Calculated properties

We ran r2SCAN+rVV10 on a single In adatom at a square-microfacet (A-type) step on the Rh(111) surface (remark: the slab's magnetism may be an artefact) and found that its energy at the lower step edge relative to the terrace is -0.982 eV.
We ran RPBE on a single In adatom at a close-packed step of Al(100) and found that its energy at the lower step edge relative to the terrace is -0.126 eV.